| Crystal | Symmetry | Method | V/N [Å^3/atom] |
|---|---|---|---|
| Sr3Pd7Zn2 | R-3m | DFT-r2SCAN | 19.3 |